Compound & Symmetry & Method & Remark & Result \\
\hline
La2RhAu & R3m & GGA-PBEsol & - & C13 58.05 GPa; C33 100.1 GPa; C44 29.69 GPa; free-carrier plasma energy averaged over all directions 2.606 eV; basal-plane Drude plasma energy ħω_p 2.693 eV; ωp ∥ c 2.422 eV \\
tetragonal NaSr₂AsO & P4/mmm, tetragonal & GGA-PBEsol & - & C13 19.72 GPa; C33 106.6 GPa; C44 35.92 GPa; Poisson's ratio (Hill) 0.196; aggregate compressional wave velocity VP 4.990 km s⁻¹; transverse wave speed cT in a polycrystalline solid 3.069 km s⁻¹ \\
trigonal NiCuAl₂ & P3m1, trigonal & HSE & - & C13 75.55 GPa; C33 228.4 GPa; C44 49.67 GPa; Poisson's ratio (Hill) 0.330; aggregate compressional wave velocity VP 5.600 km s⁻¹; transverse wave speed cT in a polycrystalline solid 2.823 km s⁻¹ \\
tetragonal Zr₂NiZn & P4/mmm, tetragonal & GGA-PBEsol & - & C13 115.6 GPa; C33 160.3 GPa; C44 30.70 GPa; Poisson's ratio (Hill) 0.396; aggregate compressional wave velocity VP 4.775 km s⁻¹; transverse wave speed cT in a polycrystalline solid 1.982 km s⁻¹ \\
rhombohedral Be₂Zn₃S₄Te & R3m, rhombohedral & GGA-PBEsol & - & C13 41.00 GPa; C33 155.6 GPa; C44 33.75 GPa; Poisson's ratio (Hill) 0.281; aggregate compressional wave velocity VP 5.564 km s⁻¹; transverse wave speed cT in a polycrystalline solid 3.072 km s⁻¹ \\
rhombohedral SnHfO₃ & R3m, rhombohedral & GGA-PBEsol & - & C13 82.63 GPa; C33 158.6 GPa; C44 51.83 GPa; Poisson's ratio (Hill) 0.311; aggregate compressional wave velocity VP 5.064 km s⁻¹; transverse wave speed cT in a polycrystalline solid 2.650 km s⁻¹ \\
CrCoPd2 & P4/mmm & HISS & doubtful: it relaxed to a cell whose proportions differ from the given one's by over 8% & C13 123.8 GPa; C33 131.5 GPa; C44 54.57 GPa; maximum atom-resolved spin moment 3.984 Bohr magnetons; Poisson's ratio (Hill) 0.384; aggregate compressional wave velocity VP 4.351 km s⁻¹ \\
tetragonal ZrRh₂Cu & P4/mmm, tetragonal & GGA-PBEsol & - & C13 172.0 GPa; C33 291.1 GPa; C44 110.2 GPa; Poisson's ratio (Hill) 0.309; aggregate compressional wave velocity VP 5.634 km s⁻¹; transverse wave speed cT in a polycrystalline solid 2.959 km s⁻¹ \\
tetragonal Ir₂CuZn & P4mm, tetragonal & r2SCAN+rVV10 & - & C13 185.9 GPa; C33 221.6 GPa; C44 125.1 GPa; Poisson's ratio (Hill) 0.303; aggregate compressional wave velocity VP 4.708 km s⁻¹; transverse wave speed cT in a polycrystalline solid 2.502 km s⁻¹ \\
rhombohedral TlSrSCl & R3m, rhombohedral & GGA-PBEsol & - & C13 13.49 GPa; C33 23.70 GPa; C44 8.83 GPa; Poisson's ratio (Hill) 0.283; aggregate compressional wave velocity VP 2.676 km s⁻¹; transverse wave speed cT in a polycrystalline solid 1.472 km s⁻¹ \\
tetragonal Zr₂TiAuN & P4/mmm, tetragonal & GGA-PBEsol & - & C13 102.1 GPa; C33 345.0 GPa; C44 72.52 GPa; maximum atom-resolved spin moment 0.300 Bohr magnetons; Poisson's ratio (Hill) 0.292; aggregate compressional wave velocity VP 5.682 km s⁻¹ \\
tetragonal ordered Rb₀.₅Na₀.₅MgAs & P4mm, tetragonal & GGA-PBEsol & - & C13 14.36 GPa; C33 22.21 GPa; C44 9.42 GPa; Poisson's ratio (Hill) 0.241; aggregate compressional wave velocity VP 3.615 km s⁻¹; transverse wave speed cT in a polycrystalline solid 2.112 km s⁻¹ \\
hexagonal MnPd₅ & P-62m, hexagonal & GGA-PBEsol & not the ground state & C13 132.7 GPa; C33 293.1 GPa; C44 49.37 GPa; maximum atom-resolved spin moment 3.956 Bohr magnetons; Poisson's ratio (Hill) 0.370; aggregate compressional wave velocity VP 4.759 km s⁻¹ \\
MgSc2Cd & P4/mmm & GGA-PBEsol & - & C13 57.32 GPa; C33 78.37 GPa; C44 64.10 GPa; free-carrier plasma energy averaged over all directions 3.294 eV; basal-plane Drude plasma energy ħω_p 2.893 eV; ωp ∥ c 3.977 eV \\
Cd2Fe3Si & R-3m & GGA-PBEsol & - & C13 93.71 GPa; C33 261.2 GPa; C44 73.69 GPa; maximum atom-resolved spin moment 2.010 Bohr magnetons; Poisson's ratio (Hill) 0.282; aggregate compressional wave velocity VP 5.372 km s⁻¹ \\
tetragonal Sr₄PbSe₅ & I4/m, tetragonal & GGA-PBEsol & - & C13 14.68 GPa; C33 113.0 GPa; C44 19.04 GPa; Poisson's ratio (Hill) 0.252; aggregate compressional wave velocity VP 3.967 km s⁻¹; transverse wave speed cT in a polycrystalline solid 2.286 km s⁻¹ \\
chalcopyrite zinc silicon nitride & - & SOGGA & - & C13 172.1 GPa; C33 303.3 GPa; C44 169.7 GPa; Poisson's ratio (Hill) 0.267; aggregate compressional wave velocity VP 8.665 km s⁻¹; transverse wave speed cT in a polycrystalline solid 4.888 km s⁻¹ \\
tetragonal NbRuMo₂ & P4/mmm, tetragonal & GGA-PBEsol & - & C13 214.8 GPa; C33 362.1 GPa; C44 97.14 GPa; Poisson's ratio (Hill) 0.343; aggregate compressional wave velocity VP 6.103 km s⁻¹; transverse wave speed cT in a polycrystalline solid 2.987 km s⁻¹ \\
Sc2ZnAl & P4/mmm & GGA-PBEsol & - & C13 71.15 GPa; C33 108.2 GPa; C44 86.93 GPa; Poisson's ratio (Hill) 0.255; aggregate compressional wave velocity VP 5.994 km s⁻¹; transverse wave speed cT in a polycrystalline solid 3.438 km s⁻¹ \\
tetragonal SrCu₂SiS₄ & I-42m, tetragonal & HISS & - & C13 53.19 GPa; C33 54.60 GPa; C44 32.18 GPa; Poisson's ratio (Hill) 0.334; aggregate compressional wave velocity VP 4.888 km s⁻¹; transverse wave speed cT in a polycrystalline solid 2.442 km s⁻¹ \\
BaPdCuGa & R3m & GGA-PBEsol & - & C13 26.81 GPa; C33 84.44 GPa; C44 10.78 GPa; free-carrier plasma energy averaged over all directions 5.200 eV; basal-plane Drude plasma energy ħω_p 6.061 eV; product of resistivity and electron mean free path, averaged over directions 12.39 10⁻¹⁶ Ω m² \\
rhombohedral InAlO₃ & R-3, rhombohedral & GGA-PBEsol & - & C13 116.1 GPa; C33 316.3 GPa; C44 80.67 GPa; Poisson's ratio (Hill) 0.302; aggregate compressional wave velocity VP 7.297 km s⁻¹; transverse wave speed cT in a polycrystalline solid 3.888 km s⁻¹ \\
tetragonal CaNi₂Sn₂O₇ & I4/mmm, tetragonal & GGA-PBEsol & not the ground state & C13 86.24 GPa; C33 243.8 GPa; C44 39.83 GPa; maximum atom-resolved spin moment 1.466 Bohr magnetons; Poisson's ratio (Hill) 0.333; aggregate compressional wave velocity VP 6.226 km s⁻¹ \\
Ca2OPo & P4/nmm & DFT-LDA & - & C13 20.32 GPa; C33 114.3 GPa; C44 17.80 GPa; Poisson's ratio (Hill) 0.302 \\